First-principles data

an O vacancy with added N near the interface of amorphous SiO2 on amorphous InGaZnO4, 6.4 Å into the amorphous InGaZnO4 from interface 1 by TASK (remark: one site in one model; shallow levels aren't counted; includes a wider rearrangement of the stack) => stable charge state q at EF = EV (amorphous InGaZnO4) 4 e, equilibrium defect charge in the n-type limit, EF = EC of amorphous InGaZnO4 -1 e
an O vacancy with added S near the interface of amorphous Al2O3 on amorphous InGaZnO4, 0.6 Å into the amorphous Al2O3 from interface 1 by DFT (r2SCAN) (remark: one site in one model; shallow levels aren't counted; includes a wider rearrangement of the stack; its depth differs with its charge) => stable charge state q at EF = EV (amorphous InGaZnO4) 4 e, equilibrium defect charge in the n-type limit, EF = EC of amorphous InGaZnO4 0.00 e